Calculated properties

We ran r2SCAN on orthorhombic Hf₃AlO (Cmcm) and found that its plasma energy ħω_p is 3.70 eV, its rms Fermi velocity ⟨v_F²⟩^(1/2) is 4.18 ×10⁵ m/s, its ρ0λ product is 16.2 ×10⁻¹⁶ Ω m², its minimum plasma energy ħω_p is 2.32 eV, its largest principal value of ωp is 4.91 eV and its ρ × λ (best axis) is 9.74 ×10⁻¹⁶ Ω m².